Computed values

We ran MACE-MPA-0 (machine-learned potential) on ε-FeSi-type nickel monosilicide (under biaxial strain of -3% in the (001) plane, other dimensions fixed) and found that its E$_{strained}$ − E$_{unstrained}$ is 30.00 meV/atom and its ⟨σ$_{∥}$⟩ (tension positive) is -15.75 GPa. When InSiTe$_{3}$ in P-31m, trigonal (under uniaxial strain of -2.4% in the [1-100] direction) is calculated with rVV10, the E$_{strained}$ − E$_{unstrained}$ is 3.615 meV/atom and the longitudinal stress in uniaxial tension (+) or compression (−) is -1.539 GPa. When rhombohedral β-CuCNS (under uniaxial strain of +1% in the [11-20] direction) is calculated with MACE-MPA-0 (machine-learned potential), the E$_{strained}$ − E$_{unstrained}$ is 0.133 meV/atom and the longitudinal stress in uniaxial tension (+) or compression (−) is 0.238 GPa. We ran r²SCAN on beta-cristobalite silica in I-42d, tetragonal (under biaxial strain of +3% in the (110) plane) and found that its E$_{strained}$ − E$_{unstrained}$ is 7.448 meV/atom and its ⟨σ$_{∥}$⟩ (tension positive) is 2.588 GPa. We ran PET-MAD-S 1.6 (machine-learned potential) on Ag2ZnSiO4 in Pc (+1% uniaxial strain along [001]) and found that its E$_{strained}$ − E$_{unstrained}$ is 0.257 meV/atom and its longitudinal stress in uniaxial tension (+) or compression (−) is 0.600 GPa. When CuAlSnSe$_{4}$ in I-4, tetragonal (under biaxial strain of +2% in the (001) plane, other dimensions fixed) is calculated with GGA-PBEsol, the E$_{strained}$ − E$_{unstrained}$ is 4.638 meV/atom and the ⟨σ$_{∥}$⟩ (tension positive) is 1.455 GPa. When chalcopyrite silver thiogallate in I-42d, tetragonal (under biaxial strain of -3% in the (001) plane) is calculated with MACE-MPA-0 (machine-learned potential), the E$_{strained}$ − E$_{unstrained}$ is 7.337 meV/atom and the ⟨σ$_{∥}$⟩ (tension positive) is -1.816 GPa. When Ba$_{3}$As$_{2}$P$_{4}$N$_{8}$O$_{6}$ in P-1, triclinic (under uniaxial strain of -2.4% in the [001] direction) is calculated with r²SCAN+SOC, the E$_{strained}$ − E$_{unstrained}$ is 4.071 meV/atom and the longitudinal stress in uniaxial tension (+) or compression (−) is -3.935 GPa. When Ag$_{2}$CdGeSe$_{2}$Te$_{2}$ in C2, monoclinic (under uniaxial strain of -0.5% in the [010] direction) is calculated with r²SCAN, the E$_{strained}$ − E$_{unstrained}$ is 0.055 meV/atom and the longitudinal stress in uniaxial tension (+) or compression (−) is -0.120 GPa. We ran GGA-PBEsol on α-zinc pyrovanadate (+0.75% shear, axes [010] and [100]) and found that its E$_{strained}$ − E$_{unstrained}$ is 0.055 meV/atom and its tangential stress is 0.178 GPa. We ran BEEF-vdW on In2Al4P3Sb3 in P3m1 (-2% biaxial strain in the (11-20) plane) and found that its E$_{strained}$ − E$_{unstrained}$ is 7.733 meV/atom and its ⟨σ$_{∥}$⟩ (tension positive) is -2.300 GPa. We ran PET-OMat-S+D3(BJ) (machine-learned potential) on Ga$_{2}$AlTe$_{3}$ in C2/m, monoclinic (uniaxially strained by +2.4% along [010], zero transverse strain) and found that its E$_{strained}$ − E$_{unstrained}$ is 3.730 meV/atom and its longitudinal stress in uniaxial tension (+) or compression (−) is 1.609 GPa. We ran PET-OMAD-S (machine-learned potential) on BaCu$_{4}$As$_{2}$ in Cmmm, orthorhombic (under biaxial strain of -1.2% in the (100) plane) and found that its E$_{strained}$ − E$_{unstrained}$ is 2.179 meV/atom and its ⟨σ$_{∥}$⟩ (tension positive) is -1.671 GPa. We ran GGA-PBEsol on AlBAs$_{2}$ in P-4m2, tetragonal (under biaxial strain of +1% in the (001) plane) and found that its E$_{strained}$ − E$_{unstrained}$ is 1.864 meV/atom and its ⟨σ$_{∥}$⟩ (tension positive) is 1.647 GPa. We ran SevenNet-l3i5 (machine-learned potential) on Co$_{3}$Si in Pm-3m, cubic (under biaxial strain of +1.5% in the (111) plane, other dimensions fixed) and found that its E$_{strained}$ − E$_{unstrained}$ is 5.938 meV/atom and its ⟨σ$_{∥}$⟩ (tension positive) is 5.836 GPa. We ran GGA-PBEsol on Ag$_{2}$InGaSe$_{2}$Te$_{2}$ in C2, monoclinic (under biaxial strain of +3% in the (001) plane) and found that its E$_{strained}$ − E$_{unstrained}$ is 12.34 meV/atom and its ⟨σ$_{∥}$⟩ (tension positive) is 2.282 GPa.